Simulation summary

formula & space group & system & theory & remark & result \\
\hline
Nb₂Ge₃C₅ & R3m & on the lattice of Nb2Si3C5 & AM05 & - & D(E) averaged from about 0.2 eV below to about 0.2 eV above EF 0.358 states/eV per atom \\
VSSe & P6̄m2 & no spin & WC & - & D(E) averaged from about 0.2 eV below to about 0.2 eV above EF 0.992 states/eV per atom \\
ZrTiNbN3 & I4mm & +0.5% biaxial strain in the (001) plane & DFT (PBE) & - & D(E) averaged from about 0.2 eV below to about 0.2 eV above EF 0.444 states/eV per atom; strain energy 1.000 meV per atom; average in-plane stress (tensile positive) 3.121 GPa \\
CdGa₂SiO₆ & P6̄m2 & - & RPBE & - & D(E) averaged from about 0.2 eV below to about 0.2 eV above EF 0.056 states/eV per atom \\
ScTi6Nb & P-6m2 & - & DFT (PBEsol) & - & D(E) averaged from about 0.2 eV below to about 0.2 eV above EF 1.121 states/eV per atom \\
In₆Sn & C2/m & +0.75% biaxial strain in the (001) plane & SCAN & doubtful: the k-mesh, or the interpolation on it, may be too coarse & D(E) averaged from about 0.2 eV below to about 0.2 eV above EF 0.418 states/eV per atom \\
Co₂PtNi₂ & R3m & +2.4% biaxial strain in the (11-20) plane & DFT (PBEsol) & - & D(E) averaged from about 0.2 eV below to about 0.2 eV above EF 1.266 states/eV per atom; spin polarisation of the electronic states near the Fermi level -72.65 %; maximum site-projected spin moment 1.807 Bohr magnetons; strain energy 18.89 meV per atom; average in-plane stress (tensile positive) 10.36 GPa \\
In₂NP & P3m1 & +1.5% shear strain between [11-20] and [0001] & DFT (PBEsol) & - & D(E) averaged from about 0.2 eV below to about 0.2 eV above EF 0.127 states/eV per atom; strain energy 0.375 meV per atom; shear component of the stress tensor 0.401 GPa \\